{"formula": "an adlayer of OH on Rh(211)", "case": "1.07 nm² cell", "xc": "rev-vdW-DF2", "remark": "at best metastable in rev-vdW-DF2", "average formation energy per adsorbate with respect to H2O and H2 gases, 9.4 adsorbates/nm² [eV]": -0.22}
{"formula": "atomic F(ads) layer on ZrSi2(021) (Si-term., c < a < b)", "case": "lateral cell area: 0.92 nm²", "xc": "rev-vdW-DF2", "remark": "not checked against measurements; the surface itself rearranges", "mean reaction energy per adsorbate for forming the adlayer from F2(g), at 6.6 nm⁻² [eV]": -4.12, "mean reaction energy per adsorbate for forming the adlayer from F2(g), at 10.9 nm⁻² [eV]": -4.06, "mean reaction energy per adsorbate for forming the adlayer from F2(g), at 13.1 nm⁻² [eV]": -4.03}
{"formula": "surface-bound SiH on the Ni-terminated (100) plane of delta-phase Ni2Si (unit-cell axes b < a < c)", "case": "lateral cell area: 1.05 nm²", "xc": "r2SCAN+rVV10//rev-vdW-DF2", "remark": "not checked against measurements; lies above a mixture of thinner and denser layers in rev-vdW-DF2", "average formation energy per adsorbate with respect to SiH4 and H2 gases, 3.8 adsorbates/nm² [eV]": -1.05, "average formation energy per adsorbate with respect to SiH4 and H2 gases, 5.7 adsorbates/nm² [eV]": -1.05}
{"formula": "P adatom layer on IrAl(110) terminated by both Al and Ir atoms", "case": "lateral cell area: 1.02 nm²", "xc": "rev-vdW-DF2", "remark": "not checked against measurements", "average formation energy per adsorbate with respect to PH3 and H2 gases, 13.7 adsorbates/nm² [eV]": -0.72, "average formation energy per adsorbate with respect to PH3 and H2 gases, 15.6 adsorbates/nm² [eV]": -0.63}
{"formula": "NH-covered Si-terminated CoSi2(111)", "case": "lateral cell area: 1.12 nm²", "xc": "optB88-vdW//rev-vdW-DF2", "remark": "not checked against measurements", "average formation energy per adsorbate with respect to NH3 and H2 gases, 0.9 adsorbates/nm² [eV]": 0.21}
{"formula": "an adlayer of SiCl on Si-terminated tetragonal WSi2(112)", "case": "1.24 nm² cell", "xc": "RPBE//rev-vdW-DF2", "remark": "not checked against measurements; the surface itself rearranges; at best metastable in rev-vdW-DF2", "ΔE_f per adsorbate at θ = 9.6 nm⁻² (ref. SiH4(g), HCl(g), H2(g)) [eV]": -0.40}
{"formula": "adlayer of dmap on Ni/Si-terminated NiSi(111)", "case": "1.16 nm² cell, dmap: 1-dimethylamino-2-propoxide", "xc": "optB88-vdW//rev-vdW-DF2", "remark": "not checked against measurements; may be far too high, as forms that rebuild the surface were set aside", "E_form per adsorbate (average), coverage 5.2 nm⁻², gas-phase references CH4, H2O, NH3 and H2 [eV]": 4.60}
{"formula": "I adatom layer on TiN(100) terminated by both N and Ti atoms", "case": "lateral cell area: 1.07 nm²", "xc": "optB88-vdW//rev-vdW-DF2", "remark": "not checked against measurements", "mean reaction energy per adsorbate for forming the adlayer from I2(g), at 6.5 nm⁻² [eV]": -1.49, "mean reaction energy per adsorbate for forming the adlayer from I2(g), at 7.5 nm⁻² [eV]": -1.37, "mean reaction energy per adsorbate for forming the adlayer from I2(g), at 8.4 nm⁻² [eV]": -1.22}